First-principles data

Ag1 Pm3 S7 Sn1 [P6<sub>3</sub>] / r2SCAN meta-GGA / energy of formation: -1.65 eV/atom
GeOsS [Pmn21] / HSE06 hybrid DFT / calculated band gap: 1.42 eV
Ca2BeI4Br2 [Cm] / r²SCAN+rVV10 / density: 3.98 g/cm³ / cohesive energy: 3.42 eV/atom
Li2Ag3H [P-3m1] / optB86b-vdW / net moment: 0.00 μB/atom
LiYCl4 [I41/a] / r²SCAN+D4 / energy of formation: -2.49 eV/atom
Ag1 F3 Mg1 [R-3c] / r2SCAN meta-GGA / calculated band gap: 2.76 eV
Ga1 Lu1 Te2 [Fd-3m] / PBEsol, Reuss's bound at 300 K / Reuss bulk modulus at 300 K by PBEsol: 37.6 GPa
Lu2 Ru1 Zn1 [P4/mmm] / isotropic Eliashberg theory in PBEsol / superconducting temperature by isotropic Eliashberg theory: 0.1 K
Na1 Ta1 Te2 [P6<sub>3</sub>/mmc] / r²SCAN+rVV10 with independent particles and G0W0's gap / electronic permittivity by independent particles: 13.19 / spread of the onset of absorption between polarisations: 0.53 eV
Cu1 S2 Tl1 Zn1 [I-4m2] / HSE06 hybrid DFT / calculated least direct gap: 1.97 eV
S1 Sn1 [Pnma] / a calculation of effective masses (r²SCAN on HSE06+D3's structure, without spin-orbit coupling) / hole mass in the lightest direction: 0.19 mₑ / hole mass in the heaviest direction: 1.91 mₑ / holes' distance to the next band at their edge: 0.39 eV / electrons' least distance to the next band, among the states near their edge: 0.63 eV / holes' least distance to the next band, among the states near their edge: 0.00 eV; vs measured: hole mass 0.95 m_e (orthorhombic, density-of-states)
CsCl-type TlBr [Pm-3m] / DD-RSH-CAM with spin-orbit coupling / calculated excess of the least direct gap over the band gap by DD-RSH-CAM: 0.44 eV